We ran r²SCAN+rVV10 on w-GaN:Sc with Sc at 41.7% of cation sites ((0001) monodomain film, in-plane biaxial strain -1%, a single quasi-random Ga28Sc20N48 configuration) (remark: this method missed its lab check) and found that its piezoelectric constant d33,f of a clamped film (along its normal) is 6.98 pm/V.
When the reaction O-H* + Hf(NO3)4 → O-Hf(NO3)3* + HNO3 on a-MoO3 surface (4.1 OH nm⁻²) representing the native oxide of molybdenum (surface cell area 1.46 nm²) is calculated with HSE06-D3(BJ)//r²SCAN+rVV10 (remark: not checked against measurements; one patch of a glass that a learned potential made), the reaction energy (from the separated reactants to the adsorbed products) is -0.33 eV.
When an O atom (bonded to 2 Ga and 2 Zn at 1.89 to 2.19 Å) in a-InGaZnO (In:Ga:Zn = 1:3:2) (pristine, quenched model 2) is calculated with LAK on r²SCAN geometries (remark: such values missed their lab check; a learned potential made the glass; the sign means little, as η is near 1), the quadrupole coupling C_Q of ¹⁷O is 2.86 MHz.
When an O atom (neighbours Zn at 1.92 Å (which has 4 O), Zn at 1.94 Å (4 O), Zn at 1.96 Å (4 O), In at 2.17 Å (6 O); 2.98 Å from the defect) at an O vacancy (charge 0; the missing O was bonded to 2 In and 2 Zn; nearest metals In at 1.7 Å, Zn at 2.1 Å, In at 2.2 Å, Zn at 2.6 Å and Ga at 3.2 Å) in a-InGaZnO (In:Ga:Zn = 3:1:1) is calculated with DFT-r2SCAN (remark: such values missed their lab check; a learned potential made the glass), the quadrupole coupling C_Q of ¹⁷O is 2.05 MHz and the field-gradient asymmetry η is 0.34.
When the reaction MoO2(acac)2 → C10H13MoO6* + H* (by C-H scission; MoO2(acac)2 = bis(acetylacetonato)dioxomolybdenum) at a full inhibitor layer of aniline (bound by aniline → C6H6N* + ½ H2; 2.0 per nm²), less one molecule per cell, on W(110) (clean surface) (10 Pa gas pressure, 1.48 nm² cell) is calculated with transition-state theory on optB88-vdW//r²SCAN+rVV10 (remark: not checked against measurements; with estimated vibrations), the log10 of the net rate per site in s⁻¹, ignoring competing reactions (150 °C) is 4.2, the log10 of the net rate per site in s⁻¹, ignoring competing reactions (250 °C) is 4.1 and the log10 of the net rate per site in s⁻¹, ignoring competing reactions (350 °C) is 4.1.
When cobalt replacing magnesium in rock salt magnesium monoxide is calculated with DD-RSH-CAM (remark: less sure for a partly filled d or f shell; a charge may not be stable; the carriers may be the host's own; the host's gap may be too wide; this method missed its lab check), the transition level above valence band (+3/+1) is 0.22 eV and the transition level below conduction band (+3/+1) is 8.31 eV.
When H2O adsorbed on a full inhibitor layer of (dimethylamino)trimethylsilane (bound by SiMe3(NMe2) → SiC5H14N* + ½ H2; 2.0 per nm²) on Mo(110) (clean surface) (10 Pa gas pressure, 1.54 nm² cell) is calculated with transition-state theory on optB88-vdW//r²SCAN+rVV10 (remark: r2SCAN+rVV10 missed its lab check on layers' densities and losses; includes a rearrangement of the surface), the log10 of the equilibrium fractional coverage by the intact molecule, ignoring reactions (250 °C) is -8.8.
We ran PBEsol ΔSCF on r²SCAN+rVV10 geometries on a surface Zn atom (bonded to 3 O, and to O of the adsorbate; 1.8 Å below the adsorbate-free surface's top heavy atom) beside intact adsorbed Mo(CO)6 on bare amorphous InGaZnO4 (coverage 0.86 per nm²) (remark: its lab check passed, but had no case like this; one small patch, and a learned potential made the glass; its calibration, in a metal, may not carry over) and found that its core-level Zn 2p3/2 binding energy (from the vacuum level of the adsorbate-free surface, calibrated to one measured line) is 1027.60 eV.
We ran rev-vdW-DF2 on the surface reaction CCH2CH2CCCH2CHC_ads → CCH2CH2CCCHCHC_ads + H_ads on single-crystal Ir(111) (remark: this method missed its lab check) and found that its activation barrier from the adsorbed reactant is 1.09 eV.
We ran r²SCAN+rVV10 on tetragonal P42/nmc ZrO2 with Sc and Nb substituting 6.25% and 6.25% of the cations, respectively (cell and ions relaxed to zero stress, single Zr28Sc2Nb2O64 SQS cell) (remark: not checked against measurements) and found that its Hill bulk modulus is 189 GPa and its Hill shear modulus is 66 GPa.
When the gas-phase reaction e + SbO2Cl → SbOCl + O⁺ + 2e is calculated with r²SCAN-D4//ωB97X-D3(BJ) (remark: not checked against measurements), the thermochemical threshold energy at 0 K is 16.03 eV.
We ran transition-state theory on optB88-vdW//r²SCAN+rVV10 on (cyclopentadienyl)tris(dimethylamido)hafnium adsorbed on a full inhibitor layer of butylamine (bound by BuNH2 + OH* → C4H10N* + H2O; 4.2 per nm²), less one molecule per cell, on amorphous HfO2 with 6.7 OH per nm² (1.19 nm² cell, gas at 10 Pa) (remark: not checked against measurements; one patch of a glass that a learned potential made; with estimated vibrations) and found that its log10 of the equilibrium fractional coverage by the intact molecule, ignoring reactions (250 °C) is -5.7.
We ran harmonic transition-state theory on optB88-vdW//rev-vdW-DF2 on the reaction CH2C(CH2)NC(CH2)N* → CH2C(CH2)N* + CH2CN* on Ni-terminated δ-Ni2Si(100) (axes b < a < c) (remark: the same calculation in rev-vdW-DF2 missed its lab check on barriers) and found that its log10 of the forward rate constant in s⁻¹ (200 °C) is 3.2, its log10 of the forward rate constant in s⁻¹ (300 °C) is 5.1, its log10 of the forward rate constant in s⁻¹ (400 °C) is 6.5 and its log10 of the backward rate constant in s⁻¹ (300 °C, per site at unit coverages) is -0.9.
When ion-pair dissociation of gaseous PtH into Pt⁺ and H⁻ by electron impact is calculated with B2GP-PLYP-D3(BJ)//ωB97X-D3(BJ) (remark: not checked against measurements), the thermochemical threshold energy at 0 K is 11.79 eV.
When a surface Ru atom (bonded to 2 H and 9 Ru, and to O of the adsorbate; level with the adsorbate-free surface's top heavy atom; one of 3 alike) beside reacted CF3COOH (turned into C2H2F3O2 (with H from the slab, on Ru)) on H_fcc/Ru(0001) at θ_H = 1 (at a coverage of 0.99/nm²) is calculated with PBEsol ΔSCF on r²SCAN+rVV10 geometries (remark: its lab check passed, but had no case like this; other products may be lower), the core-level Ru 3d5/2 binding energy (from the Fermi level, calibrated to one measured line) is 279.94 eV and the core-level Ru 3d5/2 binding-energy shift (relative to the substrate's own line) is -0.05 eV.
We ran DFT-HSE06 on substitutional molybdenum in cubic diamond (carbon) (defect charge +1, spin magnetic moment 1 μB) (remark: rough, as its electronic state depends on the k-points) and found that its distance from Mo to C (the 4 nearest C) is 1.84 Å and its stretching force constant between Mo and C (the 4 nearest C) is 32.8 eV/Å².
When the reaction Hf(NMe2)4 → C8H23HfN4* + H* (by C-H scission; Hf(NMe2)4 = tetrakis(dimethylamido)hafnium) at a full inhibitor layer of acetic acid (bound by AcOH → C2H3O2* + ½ H2; 6.8 per nm²), less one molecule per cell, on Co(0001) (clean surface) (surface cell area 1.47 nm²) is calculated with r²SCAN+rVV10 (remark: not checked against measurements; a product has no bond to the surface, and might desorb), the reaction energy (from the separated reactants to the adsorbed products) is 0.33 eV.
When the gas-phase dissociative ionization e⁻ + MoCl2I → MoCl2⁺ + I + 2 e⁻ is calculated with ωB97M-V//ωB97X-D3(BJ) (remark: not checked against measurements), the thermochemical threshold energy at 0 K is 11.19 eV.
We ran r²SCAN + T-matrix and Boltzmann transport on gallium replacing tin in rutile tin(IV) oxide (-1 charge state, 1 × 10²⁰ defects per cm³, excluding scattering by free carriers, isotropic average) (remark: this method missed its lab check on dopants that give free carriers; the defect's scattering is probably a little low) and found that its reduction of the lattice thermal conductivity at 300 K is 8.2 % and its added thermal resistivity at 300 K is 1.9 m K/kW.
When an In atom (with a share of the trapped electrons; neighbours O at 2.19, 2.20, 2.23 and 2.28 Å; nearest metal Zn at 2.91 Å; 1.93 Å from the defect) at an O vacancy (charge 0; the missing O was bonded to 3 In; nearest metals In at 1.8 Å, In at 1.9 Å, In at 2.3 Å, Zn at 3.1 Å and Zn at 3.2 Å) in In-Zn-O in the amorphous phase (In:Zn at. ratio 1:5) is calculated with r²SCAN ΔSCF (remark: not checked against measurements; a learned potential made the glass), the core-level In 3d binding-energy shift (relative to its element's mean in the defect-free film) is 0.06 eV.
When TaF4_ads → TaF3_ads + F_ads on aluminum-terminated Al3Ta(110) is calculated with optB88-vdW//rev-vdW-DF2 (remark: this method puts whole depositions too far uphill), the reaction energy (each species adsorbed separately) is 0.24 eV.
When an O vacancy near the interface of amorphous HfO2 on amorphous InGaZnO4 (0.8 Å into the amorphous HfO2 from interface 1, at a site bonded to 1 Ga + 2 Hf + 1 Zn) is calculated with HISS (remark: one site in one model; one charge is only metastable; a nearby site is lower; a lower state of another sort isn't counted; includes a wider rearrangement of the stack; not converged with the cell's size; a lower structure may be missing; the same calculation in HSE06 missed its lab check), the transition level above valence band of amorphous InGaZnO4 (+2/+1) is 5.18 eV and the transition level above valence band of amorphous InGaZnO4 (+2/0) is 4.60 eV.
We ran DFT-HSE06 on iron replacing indium in bixbyite diindium trioxide (charge +1, spin 2, on the In site with 6 O at a mean 2.19 Å, about C2 symmetry, nucleus: In with 6 O at 2.12 to 2.39 Å, 3.85 Å from the atom with the most spin, mean of 2 alike) (remark: the isotropic part lacks core polarization) and found that its principal ¹¹⁵In hyperfine value (smallest in size) is 5.96 MHz, its principal ¹¹⁵In hyperfine value (middle in size) is 6.18 MHz and its principal ¹¹⁵In hyperfine value (largest in size) is 8.06 MHz.
When SiH2I2 on dehydrated amorphous SiO2 with strained, exposed Si and 1.4 free OH/nm² (coverage 0.69 per nm², reacted: split into SiHI2 (on O) and H (on Si), 1 Si-H bond opened) is calculated with RPBE-D3//r²SCAN+rVV10 (remark: the same calculation in r2SCAN+rVV10 missed its lab check; one small patch, and a learned potential made the glass; the surface is metastable, as it has a lower form; other products may be lower), the reactive adsorption energy from the gas (negative if exothermic) is -2.67 eV.